PET-OMAD-S (machine-learned potential) run on lanthanum gold silicide (La2Au3Si) (Pmm2, #25) (remark: doubtful: it relaxed to a cell whose proportions differ from the given one's by over 8%) finished: lowest optical phonon at the zone centre (negative if imaginary) = 50.07 cm⁻¹